crystal	system	functional	remark	ionisation energy (mean of both faces) [eV]	electron affinity (mean of both faces) [eV]	computed band gap (counting any surface states) [eV]
vacuum-separated ZrO2 (010) slab containing 2 cation planes and constructed from the nonpolar orthorhombic structure (space group Pbcn)	indexing cell: 5.0 × 5.6 × 5.2 Å, adsorbates: none	r2SCAN+rVV10	not checked against measurements; the Pbcn crystal isn't quite a minimum; the film left that phase as it relaxed, and what it became depends on the search; the k-mesh can miss a band edge	7.58	3.32	4.25